Computed values

compound  functional  interfacial work of separation [J m-2]  shortest nearest-neighbor distance across the interface [Å]  ΔΦ (film relative to the substrate) [eV]
I4/mmm Pt₂Si (100) covered by Pm3̄m Ti₃AlC (100)  r2SCAN+rVV10  3.43  2.42  -1.61